- AuGeTe (Pca21): r2SCAN C11 125 GPa, C12 59.6 GPa, C13 52.5 GPa, C22 106 GPa, C23 55.5 GPa, C33 122 GPa
- Ag5Au3S4 (silver gold sulfide) (P1): r2SCAN C44 17.0 GPa, C55 13.9 GPa, C66 14.7 GPa, C14 6.1 GPa, C15 -3.0 GPa, C16 0.2 GPa
- ScFe6P4 (scandium iron phosphide) (P-6m2): r2SCAN C11 263 GPa, C12 56.5 GPa, C13 69.4 GPa, C33 267 GPa, C44 106 GPa
- Sc5TaN6 (scandium tantalum nitride) (C2/m): r2SCAN C46 2.6 GPa
- C10H15N3O8 (P1): r2SCAN+rVV10 C45 0.8 GPa, C46 -3.8 GPa, C56 1.0 GPa
- La-Co-Ni compound La2CoNi2 (Immm): r2SCAN C44 5.7 GPa, C55 3.1 GPa, C66 42.4 GPa
- LiAuF4 (lithium gold fluoride) (C2/c): r2SCAN C46 3.5 GPa
- BaV2O5 (barium vanadium oxide) (Pmmn): r2SCAN+U C11 187 GPa, C12 93.7 GPa, C13 52.4 GPa, C22 109 GPa, C23 43.2 GPa, C33 60.1 GPa
- Y-Pd-Sn compound Y3PdSn3 (C2/m): r2SCAN C46 0.6 GPa
- CuNiF4 (copper nickel fluoride) (Pc): r2SCAN+U C44 58.3 GPa, C55 39.7 GPa, C66 28.0 GPa, C15 13.2 GPa, C25 1.0 GPa, C35 5.5 GPa
- CaSb3 (calcium antimonide) (P-1): r2SCAN+rVV10 C44 21.2 GPa, C55 21.6 GPa, C66 22.7 GPa, C14 5.1 GPa, C15 -6.8 GPa, C16 -5.4 GPa
- Mn(AsF6)2 (I-42d): r2SCAN+U C11 40.1 GPa, C12 8.6 GPa, C13 9.2 GPa, C33 45.0 GPa, C44 8.2 GPa, C66 0.8 GPa